DFT results

| compound | case | functional | remark | favoured charge state with the Fermi level at the valence band edge of orthorhombic Hf0.5Zr0.5O2 [e] | stable charge q for E_F at the CBM of orthorhombic Hf0.5Zr0.5O2 [e] |
|---|---|---|---|---|---|
| missing oxygen atom near the interface of o-Hf0.5Zr0.5O2(100) on a-Al2O3 | within non-crystalline Al2O3, 0.7 Å from interface no. 1 | TASK | one site in one model; shallow levels aren't counted; a lower structure may be missing | 2 | 0.00 |
| H-decorated V_O near the interface between the (100) face of orthorhombic Hf0.5Zr0.5O2 and amorphous SiO2 | 1.8 Å deep in the o-phase Hf0.5Zr0.5O2, relative to interface 1 | HISS | one site in one model; shallow levels aren't counted; the passivant doesn't stay bonded at the defect; a nearby site is lower; a lower state of another sort isn't counted; includes a wider rearrangement of the stack; its depth differs with its charge | 3 | -1 |